First-principles data

| compound | functional | remark | result |
|---|---|---|---|
| breakup of surface-bound CH3NCCH2 into an adsorbed CH3NCCH fragment and one hydrogen adatom on the scandium/silicon-terminated (010) face of ScSi (c the shortest axis, b the longest) | harmonic transition-state theory on r2SCAN+rVV10//rev-vdW-DF2 | the same calculation in rev-vdW-DF2 missed its lab check on barriers | log10 k_f(200 °C) in s⁻¹ 5.1; log10 k_f(300 °C) in s⁻¹ 6.6; log10 k_f(400 °C) in s⁻¹ 7.6; log10 of the backward rate constant in site⁻¹ s⁻¹ at 300 °C and unit coverages 3.9; log10 of the reactive uptake coefficient per gas-surface collision at T = 300 °C 0.0 |
| reaction Ti(CH3)Cl3* + Al* → Ti(CH3)Cl2* + AlCl* on Al-terminated γ-TiAl(110) | harmonic transition-state theory on rev-vdW-DF2 | this method missed its lab check on barriers | log₁₀(k_1/s⁻¹), forward step, per site with θ = 1 for each adsorbed reactant, T = 200 °C 10.3; log₁₀(k_1/s⁻¹), forward step, per site with θ = 1 for each adsorbed reactant, T = 300 °C 10.7; log₁₀(k_1/s⁻¹), forward step, per site with θ = 1 for each adsorbed reactant, T = 400 °C 11.0; log10 of the backward rate constant in site⁻¹ s⁻¹ at 300 °C and unit coverages 6.6 |
| SiH2(a) → SiH(a) + H(a) on the Si-terminated (10-12) face of TaSi2 | harmonic transition-state theory on rev-vdW-DF2 | this method missed its lab check on barriers | log10 k_f(200 °C) in s⁻¹ 13.0; log10 k_f(300 °C) in s⁻¹ 13.1; log10 k_f(400 °C) in s⁻¹ 13.1; log10 of the backward rate constant in site⁻¹ s⁻¹ at 300 °C and unit coverages 11.0 |
| Mo(HCl)(NH)Cl2* → Mo(NH)Cl2* + HCl* on the Mo/N-terminated β-Mo2N(001) surface | harmonic transition-state theory on RPBE//rev-vdW-DF2 | - | log10 k_f(200 °C) in s⁻¹ 13.0; log10 k_f(300 °C) in s⁻¹ 13.1; log10 k_f(400 °C) in s⁻¹ 13.1; log10 of the backward rate constant in site⁻¹ s⁻¹ at 300 °C and unit coverages 10.5 |
| SiHBr2* → SiHBr* + Br* on the Si-terminated tetragonal WSi2(112) surface | harmonic transition-state theory on optB88-vdW//rev-vdW-DF2 | the same calculation in rev-vdW-DF2 missed its lab check on barriers; no saddle, as the path falls straight to the products | log10 k_f(200 °C) in s⁻¹ 11.9; log10 k_f(300 °C) in s⁻¹ 12.0; log10 k_f(400 °C) in s⁻¹ 12.1 |
| decomposition of the MoH adsorbate to Mo and H adatoms on molybdenum (110) | harmonic transition-state theory on RPBE//rev-vdW-DF2 | - | log10 k_f(200 °C) in s⁻¹ 11.7; log10 k_f(300 °C) in s⁻¹ 12.0; log10 k_f(400 °C) in s⁻¹ 12.2; log10 of the backward rate constant in site⁻¹ s⁻¹ at 300 °C and unit coverages 10.6 |
| the reaction CH2N* → CH2* + N* on Si-terminated CoSi2(111) | harmonic transition-state theory on RPBE//rev-vdW-DF2 | - | log10 k_f(200 °C) in s⁻¹ -8.0; log10 k_f(300 °C) in s⁻¹ -4.4; log10 k_f(400 °C) in s⁻¹ -1.9 |
| *HCOOH → *CHOH + *O over Ir(211) | harmonic transition-state theory on RPBE//rev-vdW-DF2 | - | log10 k_f(200 °C) in s⁻¹ 2.7; log10 k_f(300 °C) in s⁻¹ 4.3; log10 k_f(400 °C) in s⁻¹ 5.4; log10 of the backward rate constant in site⁻¹ s⁻¹ at 300 °C and unit coverages 0.2; log10 of the reactive uptake coefficient per gas-surface collision at T = 300 °C -8.4 |